DFT results

Q: What does harmonic transition-state theory on r²SCAN+rVV10//rev-vdW-DF2 give for the reaction Ru(C6H6)(chd)* → Ru(cyclo[CH2CHCHCHCHCH])(C6H6)* + H* on Ru(0001) precovered with 1.3 chd per nm² (1.59 nm² cell, chd: 1,3-cyclohexadiene) (remark: the same calculation in rev-vdW-DF2 missed its lab check on clean surfaces' barriers; the search may have missed a lower arrangement of the layer; any barrier to entering the layer is left out; may be too fast, as any rise to the separated fragments isn't counted)?
A: The log10(sr) at 300 °C, with sr the reactive sticking coefficient without blocking by the layer is -0.2.